First-principles data

reaction Ru(acac)3(g) → Ru(s) + 15/4 C2H4(g) + 6 CO(g) + 3/2 CH4(g), acac: acetylacetonate by r²SCAN+rVV10//rev-vdW-DF2 (remark: this method missed its lab check, putting depositions too far uphill) => electronic energy change of the reaction, ΔE 9.32 eV, ΔG at 200 °C with each gas at 1 bar 0.76 eV, ΔG at 300 °C with each gas at 1 bar -0.85 eV, ΔG at 400 °C with each gas at 1 bar -2.43 eV
reaction Mo((CH3)3CN)2(N(CH3)2)2(g) + 6 (CH3)3CNH2(g) → Mo(s) + 12 CH3CH2CH3(g) + 5 N2(g) by RPBE//rev-vdW-DF2 (remark: this method missed its lab check, putting depositions too far uphill) => electronic energy change of the reaction, ΔE -5.67 eV, ΔG at 200 °C with each gas at 1 bar -13.82 eV, ΔG at 300 °C with each gas at 1 bar -15.35 eV, ΔG at 400 °C with each gas at 1 bar -16.85 eV
reaction AlH3(N(CH3)3)(g) + 1/2 [RhCl3]2(g) → Rh(s) + AlCl3(g) + N(CH3)3(g) + 3/2 H2(g) by RPBE//rev-vdW-DF2 (remark: this method missed its lab check, putting depositions too far uphill) => electronic energy change of the reaction, ΔE -4.69 eV, ΔG at 200 °C with each gas at 1 bar -5.88 eV, ΔG at 300 °C with each gas at 1 bar -6.11 eV, ΔG at 400 °C with each gas at 1 bar -6.34 eV
reaction of IrF6(g) with 3 H2(g) to give Ir(s) and 6 HF(g) by RPBE//rev-vdW-DF2 (remark: this method missed its lab check, putting depositions too far uphill) => electronic energy change of the reaction, ΔE -5.96 eV, ΔG at 200 °C with each gas at 1 bar -7.17 eV, ΔG at 300 °C with each gas at 1 bar -7.50 eV, ΔG at 400 °C with each gas at 1 bar -7.82 eV
reaction NiCp(NO)(g) + 4 SiH3Cl(g) → NiSi2(s) + 1/3 CpH(g) + 2 SiCl2(g) + 2/3 C2H2(g) + HCN(g) + CO(g) + 19/3 H2(g) by rev-vdW-DF2 (remark: this method missed its lab check, putting depositions too far uphill) => electronic energy change of the reaction, ΔE 2.96 eV, ΔG at 200 °C with each gas at 1 bar -1.52 eV, ΔG at 300 °C with each gas at 1 bar -2.34 eV, ΔG at 400 °C with each gas at 1 bar -3.17 eV
the reaction TiBr4(g) + 4/3 Si3H8(g) → TiSi2(s) + 2 SiBr2(g) + 16/3 H2(g) by RPBE//rev-vdW-DF2 (remark: this method missed its lab check, putting depositions too far uphill) => electronic energy change of the reaction, ΔE 2.66 eV, ΔG at 200 °C with each gas at 1 bar -0.29 eV, ΔG at 300 °C with each gas at 1 bar -0.84 eV, ΔG at 400 °C with each gas at 1 bar -1.39 eV
reaction 11 Al(C2H5)3(g) + 2 Ta(CH3)3Cl2(g) → Ta2Al(s) + 6 Al(C2H5)2(CH3)(g) + 4 Al(C2H5)2Cl(g) + 13/2 C2H4(g) + 13/2 C2H6(g) by optB88-vdW//rev-vdW-DF2 (remark: this method missed its lab check, putting depositions too far uphill) => electronic energy change of the reaction, ΔE -1.98 eV, ΔG at 200 °C with each gas at 1 bar -8.83 eV, ΔG at 300 °C with each gas at 1 bar -10.18 eV, ΔG at 400 °C with each gas at 1 bar -11.50 eV